DFT results

Q: What does r2SCAN shifted to the HSE06 gap give for RbAuSe2O8 [C2/m]?
A: The long-wavelength refractive index is 1.86, the high-frequency dielectric constant is 3.44, the n(589 nm) is 1.91, the optical anisotropy Δn in the long-wavelength limit is 0.235, the birefringence (λ = 589 nm) is 0.279 and the Abbe number is 21.

Task: estimate the r2SCAN+rVV10 result for C14H15NO2S [P-1].
Answer: m_e* (DOS) 8.3 m₀, effective DOS N_c (T = 300 K) 6.1e+20 cm⁻³, energy separation between the two lowest conduction bands 0.01 eV, m_h* 9.7 m₀, density of states effective mass of holes 12 m₀ and 300 K effective density of valence-band states N_V 1.1e+21 cm⁻³

Task: estimate the r2SCAN result for Zn6PtMg2 [C2/m].
Answer: Drude plasma energy ħΩ_p 5.53 eV, root-mean-square Fermi velocity 8.37 ×10⁵ m/s, resistivity–mean free path product (ρλ) 14.3 ×10⁻¹⁶ Ω m², smallest intraband plasma frequency 4.64 eV, highest plasma frequency ω_p in any direction 5.98 eV and resistivity × MFP along the best axis 12.2 ×10⁻¹⁶ Ω m²

Q: What does r2SCAN give for ZnNiCaSi2 [I-4m2]?
A: The theoretical band gap E_g is 0.00 eV.

Task: estimate the r2SCAN+rVV10 result for BiIn2IrLa [P4/mmm].
Answer: theoretical band gap with SOC 0.00 eV

Task: estimate the r2SCAN result for Ga3AuPd4Sr2 [P-4m2].
Answer: heat of formation -0.70 eV/atom

Q: What does r2SCAN give for UFeGa [P-62m]?
A: The principal component of the electric field gradient at the gallium site is -2.84 ×10²¹ V/m², the EFG asymmetry parameter η at the Ga site is 0.42, the magnitude of C_Q(Ga) is 11.7 MHz and the maximum gallium nuclear quadrupole resonance (NQR) frequency is 6.04 MHz.

Task: estimate the r2SCAN result for PdNiLaSb2 [P4/nmm].
Answer: magnitude of C_Q(Ni) 0.963 MHz and maximum nickel nuclear quadrupole resonance (NQR) frequency 0.481 MHz

Task: estimate the r2SCAN result for CuAuAl [C2/m].
Answer: bandwidth of hyperbolic dispersion 0.00 eV and mean imaginary dielectric constant ε₂ due to interband transitions at wavelengths of 800 to 2500 nm 39

Q: What does r2SCAN give for CrTiGe [P-62m]?
A: The unscreened intraband plasma energy is 3.02 eV, the lowest unscreened intraband plasma energy over electric-field directions is 1.29 eV, the energy of the lowest plasmon mode is 18.94 eV, the fraction of incident sunlight absorbed by an opaque specimen is 46 %, the visible transmittance T_vis at a film thickness of 10 nm is 20 % and the bandwidth of hyperbolic dispersion is 0.21 eV.

Q: What does r2SCAN give for Ca2Au3Al4Si2 [Cmmm]?
A: The atomic volume is 19.5 Å3/atom.

Q: What does r2SCAN give for Al2Ni8Sb [C2/m]?
A: The resistivity–mean free path product along the worst axis is 11.4 ×10⁻¹⁶ Ω m².

Task: estimate the r2SCAN result for BaSrYCu4O8 [Amm2].
Answer: average volume of barium atoms by Bader partitioning 21.9 Å^3, average volume of strontium atoms by Bader partitioning 16.9 Å^3, average volume of yttrium atoms by Bader partitioning 11.8 Å^3, average volume of copper atoms by Bader partitioning 11.0 Å^3 and average volume of oxygen atoms by Bader partitioning 12.7 Å^3

Task: estimate the r2SCAN result for Ir5NiFe2 [I4/mmm].
Answer: total magnetic moment per atom 0.00 μ_B/atom

Q: What does r2SCAN shifted to the HSE06 gap give for auerbakhite (MnTl2As2S5)?
A: The theoretical absorption onset energy minus bandgap is 0.23 eV, the optical absorption edge at 10 μm⁻¹ (direct transitions only) is 2.78 eV, the 589 nm absorption coefficient due to k-conserving transitions is 0.00 per μm and the ideal solar cell efficiency η (thickness L = 0.5 μm, direct absorption) is 10.0 %.

Task: estimate the r2SCAN result for VRh6Pd [P4/mmm].
Answer: magnitude of C_Q(Pd) 17.4 MHz and maximum palladium nuclear quadrupole resonance (NQR) frequency 5.21 MHz